ordered Ag3AuTe1.5Se0.5 in R3 by mBEEF (remark: doubtful: it includes the strain energy of another functional's geometry) -> excess enthalpy over a mechanical mixture of R32 Ag3AuSe2 and R32 Ag3AuTe2 -2.539 meV per atom